Crystal  Space group  Case  Theory  E_f [eV atom⁻¹]  experiment
BaSrSn  Pnma  -  r2SCAN+rVV10  -0.81  -
CaMn(BO3)2  R-3  -  r2SCAN+rVV10  -2.69  -
CuPt3AlSn3Te4  P1  -  rev-vdW-DF2  -0.40  -
Al4Si4C7  R-3m  -  r2SCAN meta-GGA  -0.19  -
ZnFe2(SeO4)4  P-1  -  r2SCAN+U  -1.02  -
Mg2SnSiP4  I-4  -  r2SCAN+rVV10  -0.46  -
Na3SrTa4O12  Im-3  -  r2SCAN meta-GGA  -2.98  -
Na3CaPt6B2  P6/mmm  -  r2SCAN meta-GGA  -0.54  -
B2 NiGa  -  -  revTPSS  -0.45  formation enthalpy -91 kJ/mol (B2)
rhombohedral Ca3SiO5  R3m  -  r2SCAN meta-GGA  -3.25  formation enthalpy -700.6 kcal/mol (hatrurite)
IrPd8Au3Sb12  P-31m  -  r2SCAN meta-GGA  -0.30  -
Bi12Ta3ReO28  P1  -  HSE06 hybrid DFT  -1.61  -
dolomite-type MgSn(BO3)2  -  -  r2SCAN meta-GGA  -2.52  -
Ba5Nb2O10  Cmc21  -  r2SCAN meta-GGA  -3.09  -
Ba4Bi2Se  I-42d  -  r2SCAN+rVV10  -1.53  -
ThV53  Pm-3m  -  GGA-PBEsol  0.02  -
Cs11Sb3O13  P1  -  r2SCAN meta-GGA  -1.61  -
CsLiGa2Te2Se2  P2  -  r2SCAN+rVV10  -0.86  -
ordered GaAs0.5P0.5  Pmc2_1  -  r2SCAN+rVV10  -0.46  -
GdBiV5O14(PO4)  P1  -  r2SCAN meta-GGA  -2.50  -
Zn3As2O6  Pbam  -  r2SCAN meta-GGA  -1.52  -
Y2O  P-3m1  no spin  r2SCAN meta-GGA  -2.06  -
GdLuO3  Pnma  -  r2SCAN meta-GGA  -3.75  -
Cd6ZnSb2Te4  C2  -  r2SCAN+rVV10  -0.32  -
Pb4Hf9N6  R-3m  -  r2SCAN meta-GGA  -1.18  -
PaFeSn  F-43m  -  r2SCAN meta-GGA  -0.09  -
CaFe3C  Pm-3m  -  r2SCAN meta-GGA  0.37  -
Li4Ni5O12  C2/c  -  r2SCAN+U  -1.24  -
Na10TaGaP6  P21  -  r2SCAN meta-GGA  -0.60  -
Ca2GaSb(BO3)4  P-1  -  r2SCAN meta-GGA  -2.59  -
NiIn3  P42/mnm  -  r2SCAN meta-GGA  -0.10  -
Ta4SbSe2  I4/mmm  -  r2SCAN+D4  -0.20  -